First-principles data

YPd4In2Al [R-3m] | r²SCAN | d_NN(Pd–Al): 2.50 Å | d_NN(Pd–In): 2.72 Å | d_NN(Y–Pd): 2.99 Å
Al₈La₃Mg₃ [Immm] | r²SCAN | nearest-neighbour Al–Al distance: 2.67 Å | d_NN(Mg–Al): 2.78 Å | d_NN(La–Al): 3.25 Å
Tl2InNpI6 [R3] | r2SCAN+U | d_NN(Np–I): 3.13 Å | d_NN(In–I): 3.42 Å | d_NN(Tl–I): 3.51 Å
SrCo2(HAsO4)(AsO4)(OH)·H2O [P21/c] | r2SCAN+U | d_NN(H–O): 0.96 Å | d_NN(As–O): 1.67 Å | d_NN(Co–O): 2.01 Å | d_NN(Sr–O): 2.48 Å